Calculated properties

With DFT (PBEsol), we obtain for the cobalt impurity atom on the (0001) facet of hexagonal ruthenium metal (Ru) (P6_3/mmc, #194) (Co dopant in a topmost-layer Ru site midway across the terrace, line density 1 per 8.1 Å of step, close-packed B step (triangular riser), non-reconstructed (01-19) vicinal face, A-B step alternation, 10.5 Å mean terrace width) (remark: converged only to about 0.04 eV) a ΔΦ relative to the clean surface of 0.00 eV. With transition-state theory on HSE06-D3(BJ)//r²SCAN+rVV10, we obtain for the reaction H2O(g) + CH3* → OH* + CH4(g) (exchange with a surface group; the molecule's H atom bonds to the surface group's C atom, and the rest of the molecule stays on the surface) at a surface In atom on otherwise uncovered (10-10) surface of InN (adjacent N-H group, surface supercell of 1.61 nm²) (remark: not checked against measurements) a lg(r/s⁻¹) per free surface site, gas → TS, 1 Torr, 400 °C of 2.2, a lg(r/s⁻¹) per free surface site, gas → TS, 1 Torr, 550 °C of 2.3, a lg(r/s⁻¹) per free surface site, gas → TS, 1 Torr, 700 °C of 2.4, a log10 of the rate constant in s⁻¹ from the adsorbed state at 400 °C of 6.7, a log10 of the rate constant in s⁻¹ from the adsorbed state at 550 °C of 7.9 and a log10 of the rate constant in s⁻¹ from the adsorbed state at 700 °C of 8.6.